First-principles data

1. Co5 Ge3 Pd1 [Amm2]: LDA (remark: doubtful: it includes the strain energy of another functional's geometry) enthalpy of formation -0.11 eV per atom
2. Mg1 O4 Ru1 [I41/amd]: SCAN (remark: doubtful: it includes the strain energy of another functional's geometry) enthalpy of formation -1.45 eV per atom
3. Fe1 Ge2 Se1 Te2 [C2/m]: PBEsol enthalpy of formation 0.04 eV per atom
4. Al1 Cu2 Ga1 Se2 Te2 [C2]: HSE06 (remark: doubtful: it includes the strain energy of another functional's geometry) enthalpy of formation -0.57 eV per atom
5. Cd3 Mg1 Te6 Zn2 [P3m1]: WC enthalpy of formation -0.44 eV per atom
6. Cu1 Hf5 Mn4 [P4/mmm]: SOGGA (remark: doubtful: it includes the strain energy of another functional's geometry) enthalpy of formation -0.06 eV per atom
7. Si5 Sn1 [P2/c]: r²SCAN enthalpy of formation 0.09 eV per atom
8. Ag1 Cu5 Mo2 Ti2 [P4mm]: r²SCAN enthalpy of formation 0.08 eV per atom
9. Ag1 La1 S2 Se1 Sr1 [Cmcm]: AM05 (remark: doubtful: it includes the strain energy of another functional's geometry) enthalpy of formation -1.64 eV per atom
10. Bi1 H1 Mg1 Ra1 [P3m1]: PBEsol enthalpy of formation -0.62 eV per atom
11. Fe1 Mo1 V6 [Pm-3]: LDA (remark: doubtful: it includes the strain energy of another functional's geometry) enthalpy of formation -0.05 eV per atom
12. Pb3 Se4 Sn1 [R-3m]: mBEEF (remark: doubtful: it includes the strain energy of another functional's geometry) enthalpy of formation -0.48 eV per atom
13. Pb2Zn2STe3 [C2/m]: SOGGA (remark: doubtful: it includes the strain energy of another functional's geometry) enthalpy of formation -0.21 eV per atom
14. Bi6 O8 Se1 [R-3]: MACE-MPA-0 (machine-learned potential) enthalpy of formation -1.25 eV per atom
15. Al2 Ge2 S5 [P-3m1]: r2SCAN+rVV10 enthalpy of formation -0.75 eV per atom
16. Ga2 Ni2 Y1 [Fddd]: LDA enthalpy of formation -0.57 eV per atom